CoFe₃Ni₆Pd₂ (Pm)
functional: r²SCAN
density of states within about 0.4 eV of the Fermi level: 0.566 states/eV per atom
spin polarisation near the Fermi level: -50.11 %
largest spin moment on one atom: 3.284 μB

CoPd₃(11-20) surface (R-3m), 6.7 Å thick layer
functional: GGA-PBEsol
magnetic moment: 0.73 μB/atom

3C-SiC (F-43m), Cu substituting for Si, 1 in 27
functional: GGA-PBEsol
substitution energy: 4.95 eV

N₇Nb₃Ti₄ (C2/m)
functional: r²SCAN
lattice constant a: 10.10 Å
lattice constant b: 3.026 Å
lattice constant c: 9.228 Å

N₆Zn (C2), Cl_Zn defect, 25% Cl-doped
functional: optB88-vdW
calculated widest gap near the Fermi level: 2.203 eV
calculated gap between filled and empty levels: 0.000 eV

InY₂Zn(110) surface (P4/mmm), 5.1 Å thick layer
functional: DFT-LDA
remark: doubtful: it includes the strain energy of another functional's geometry
surface energy: 1.27 J/m2

Au₂NiSb₆ (P-31m)
functional: HSE
density of states within about 0.2 eV of the Fermi level: 0.316 states/eV per atom

MgB2GeO6 (R-3), neutral O vacancy, 40-atom cell
functional: r²SCAN
calculated widest gap near the Fermi level: 4.262 eV
calculated gap between filled and empty levels: 4.262 eV